Simulation summary

| crystal | system | functional | remark | EB(Cl 2p3/2) (adsorbate-free surface E_vac = 0, calibrated to one experimental line) [eV] |
|---|---|---|---|---|
| HfO2(-111) (monoclinic, fluorinated, F coverage 18.3 nm⁻²) | Cl atom (bonded to Al, and to Hf of the surface) of intact adsorbed AlMe2Cl, coverage 0.76 per nm² | PBEsol ΔSCF on r2SCAN+rVV10 geometries | its lab check passed, but had no case like this; the surface is metastable, as it has a lower form; a bond of the surface opens | 205.21 |